O vacancy with 2 added F atoms near the amorphous HfO2/amorphous In2O3 interface, 1.3 Å deep in a-In2O3, measured from interface 1
functional: HISS
remark: one site in one model; not checked against measurements
total energy gain from adding 2 free F atoms, charge state 0 throughout: 10.50 eV

O vacancy with 2 added F atoms near the amorphous Al2O3/amorphous InGaZn4O7 interface, 5.2 Å deep in a-Al2O3, measured from interface 1
functional: r2SCAN meta-GGA
remark: one site in one model; a nearby site is lower; a lower state of another sort isn't counted; includes a wider rearrangement of the stack; a lower structure may be missing; not checked against measurements
total detachment energy of 2 F to free atoms, Fermi level at the valence band edge of amorphous InGaZn4O7: 6.29 eV
binding energy of 2 F relative to free atoms (positive = bound), with the Fermi level at midgap of amorphous InGaZn4O7: 7.61 eV
−ΔE for the capture of 2 free F atoms, E_F at the CBM of a-InGaZn4O7: 8.93 eV

an O vacancy with added 2 F near the interface of amorphous SiO2 on amorphous InGaZnO4 (model 2), 0.5 Å into the amorphous InGaZnO4 from interface 1
functional: HISS
remark: one site in one model; includes a wider rearrangement of the stack; a lower structure may be missing; not checked against measurements
total detachment energy of 2 F to free atoms, Fermi level at the valence band edge of amorphous InGaZnO4: 3.98 eV
binding energy of 2 F relative to free atoms (positive = bound), with the Fermi level at midgap of amorphous InGaZnO4: 7.53 eV

O vacancy with 2 added F atoms near the amorphous Al2O3/amorphous InGaZnO4 interface, 2.0 Å deep in a-Al2O3, measured from interface 2
functional: HSE06 hybrid DFT
remark: one site in one model; not checked against measurements
total energy gain from adding 2 free F atoms, charge state 0 throughout: 11.30 eV

S vacancy with added 2 F near the interface of amorphous SiO2 on monolayer MoS2, at a depth of 1.5 Å in single-layer MoS2 from interface 1
functional: HISS
remark: one site in one model; includes a wider rearrangement of the stack; a broken-symmetry spin state; the defect moves or rebonds away from this site; not checked against measurements
total energy gain from adding 2 free F atoms, charge state -1 throughout: 7.08 eV

O vacancy with 2 added F atoms near the amorphous Al2O3/amorphous SiO2 interface, 1.2 Å deep in a-Al2O3, measured from interface 1
functional: HSE06 hybrid DFT
remark: one site in one model; includes a wider rearrangement of the stack; not checked against measurements
total energy gain from adding 2 free F atoms, charge state 0 throughout: 13.02 eV
−ΔE for the capture of 2 free F atoms, E_F at the CBM of a-Al2O3: 13.02 eV

O vacancy with 2 added F atoms near the amorphous HfO2/amorphous InGa3Zn2O8 interface, 1.4 Å deep in a-InGa3Zn2O8, measured from interface 1
functional: r2SCAN meta-GGA
remark: one site in one model; includes a wider rearrangement of the stack; a lower structure may be missing; not checked against measurements
total detachment energy of 2 F to free atoms, Fermi level at the valence band edge of amorphous InGa3Zn2O8: 4.55 eV
binding energy of 2 F relative to free atoms (positive = bound), with the Fermi level at midgap of amorphous InGa3Zn2O8: 6.26 eV
−ΔE for the capture of 2 free F atoms, E_F at the CBM of a-InGa3Zn2O8: 7.97 eV

an O vacancy with added 2 F near the interface of amorphous HfO2 on amorphous In3GaZn2O8, 6.4 Å into the amorphous In3GaZn2O8 from interface 1
functional: HISS
remark: one site in one model; a lower structure may be missing; not checked against measurements
total detachment energy of 2 F to free atoms, Fermi level at the valence band edge of amorphous In3GaZn2O8: 1.79 eV
binding energy of 2 F relative to free atoms (positive = bound), with the Fermi level at midgap of amorphous In3GaZn2O8: 4.97 eV
−ΔE for the capture of 2 free F atoms, E_F at the CBM of a-In3GaZn2O8: 8.16 eV

O vacancy with 2 added F atoms near the amorphous Al2O3/amorphous In3GaZn2O8 interface, 0.6 Å deep in a-In3GaZn2O8, measured from interface 2
functional: HSE06 hybrid DFT
remark: one site in one model; a lower structure may be missing; not checked against measurements
total detachment energy of 2 F to free atoms, Fermi level at the valence band edge of amorphous In3GaZn2O8: 5.08 eV
binding energy of 2 F relative to free atoms (positive = bound), with the Fermi level at midgap of amorphous In3GaZn2O8: 7.34 eV
−ΔE for the capture of 2 free F atoms, E_F at the CBM of a-In3GaZn2O8: 9.60 eV

O vacancy with 2 added F atoms near the amorphous HfO2/amorphous SiO2 interface, 1.2 Å deep in a-HfO2, measured from interface 1
functional: HSE06 hybrid DFT
remark: one site in one model; a nearby site is lower; a lower state of another sort isn't counted; a lower structure may be missing; includes a wider rearrangement of the stack; not checked against measurements
total detachment energy of 2 F to free atoms, Fermi level at the valence band edge of amorphous HfO2: 4.21 eV
binding energy of 2 F relative to free atoms (positive = bound), with the Fermi level at midgap of amorphous HfO2: 9.77 eV

an O vacancy with added 2 F near the interface of amorphous Al2O3 on bixbyite In2O3(001), 1.9 Å into the amorphous Al2O3 from interface 1
functional: HISS
remark: one site in one model; not checked against measurements
total energy gain from adding 2 free F atoms, charge state 0 throughout: 12.22 eV